DFT results

## AsBaIn (Pnma)
r²SCAN+rVV10 results
quadrupole coupling size (In): 210 MHz
highest NQR line (In): 34.7 MHz
field gradient Vzz (As): 18.1 ×10²¹ V/m²
field gradient's asymmetry (As): 0.40
quadrupole coupling size (As): 136 MHz
highest NQR line (As): 70.0 MHz

## Zn5SeS4 (P3m1)
r²SCAN shifted to the HSE06 gap results
refractive index at 589 nm (across c): 2.42
refractive index at 589 nm (along c): 2.44

## AlV2W (Ama2)
r2SCAN results
net moment: 0.23 μB/atom

## Cu2Cr3GeS8 (R-3m)
r2SCAN results
shear modulus: 42.5 GPa
Young's modulus: 111 GPa
Poisson ratio: 0.31
density: 4.21 g/cm³
hydrostatic bulk modulus: 95.9 GPa
universal anisotropy index: 0.06

## B4Fe4Mg (P4_2/n)
r2SCAN results
energy of formation: -0.15 eV/atom

## Na2AgCeCl8 (P-1)
r²SCAN+rVV10 results
mean spins with what they induce (Ag): 1 μB

## AlCNbTi (P6_3mc)
r2SCAN results
permittivity at 633 nm (ε1): 4.4
permittivity at 633 nm (ε2): 16

## C13H12Cl3N3Zn (P-1)
r²SCAN+rVV10 results
nearest neighbours (Zn–Cl): 2.22 Å

## yttrium orthoscandate (R-3)
GW (G0W0@r²SCAN) results
calculated band gap: 6.97 eV
observed: YScO3 (phase not stated): band gap = 5.8 eV (film, co-sputtered on Ge)

## Ca8NiAg2 (C2/m)
r2SCAN results
states at the Fermi level: 0.73 per eV per atom

## KNa2AgCl4 (Cmcm)
r²SCAN+rVV10 results
energy of formation: -1.77 eV/atom

## Ba2Si3Zn (Fmmm)
r2SCAN results
reflectance (450 nm): 39 %
reflectance (550 nm): 38 %
reflectance (633 nm): 32 %
reflectance (650 nm): 32 %